r2SCAN+rVV10 run on C32H28Cl2CuN4O2 (P-1) finished: nearest neighbours (H–C) = 1.08 Å, nearest neighbours (C–O) = 1.22 Å, nearest neighbours (N–C) = 1.28 Å, nearest neighbours (C–C) = 1.38 Å, nearest neighbours (N–Cu) = 2.01 Å, nearest neighbours (Cu–Cl) = 2.29 Å
r2SCAN+rVV10 run on ThBa2S4 (Pbam, #55) finished: nearest neighbours (Th–S) = 2.73 Å, nearest neighbours (Ba–S) = 3.12 Å
r2SCAN+rVV10 run on GdICl2 (C2/m, #12) finished: nearest neighbours (Gd–Cl) = 2.67 Å, nearest neighbours (Gd–I) = 3.05 Å
r2SCAN+rVV10 run on Rb6HBr3Cl2 (C2/m) finished: nearest neighbours (Rb–H) = 3.15 Å, nearest neighbours (Rb–Cl) = 3.27 Å, nearest neighbours (Rb–Br) = 3.36 Å
r2SCAN+U+rVV10 run on VIn3Cl6 (P21/c, #14) finished: nearest neighbours (V–Cl) = 2.38 Å, nearest neighbours (In–Cl) = 2.97 Å
DFT-r2SCAN run on ZnRu5Zr2B2 (P4/mbm, #127) finished: nearest neighbours (Ru–B) = 2.19 Å, nearest neighbours (Ru–Zn) = 2.61 Å, nearest neighbours (Zr–B) = 2.62 Å
DFT-r2SCAN run on LaNi3Pt2 (P6/mmm) finished: nearest neighbours (Ni–Pt) = 2.56 Å, nearest neighbours (La–Pt) = 3.00 Å
DFT-r2SCAN run on Mn2RhGe (F-43m) finished: nearest neighbours (Mn–Ge) = 2.63 Å, nearest neighbours (Mn–Mn) = 2.63 Å, nearest neighbours (Mn–Rh) = 2.63 Å